Computed values

crystal  symmetry  functional  result
tetragonal intermetallic Ag$_{3}$Ni  P4/mmm, No. 123  EAM (force field)  shear modulus (Hill average) 36.08 GPa; Young's modulus (Hill average) 97.64 GPa; elastic constant C11 174.3 GPa; elastic constant C12 65.05 GPa; elastic constant C13 97.55 GPa; elastic constant C33 130.0 GPa
cubic strontium manganese oxide (SrMn$_{7}$O$_{12}$)  Im$\bar{3}$, No. 204  PBEsol  calculated band gap 0.0 eV
monoclinic AsSeF  P2$_{1}$, No. 4  r2SCAN+D3(BJ)  formation energy -1.0 eV/atom
monoclinic H$_{8}$Ni$_{3}$P$_{2}$O$_{12}$  P2$_{1}$/c, No. 14  CHGNet 0.3.0 (machine-learned potential)  lowest optical phonon at the zone centre (negative if imaginary) 39.11 cm⁻¹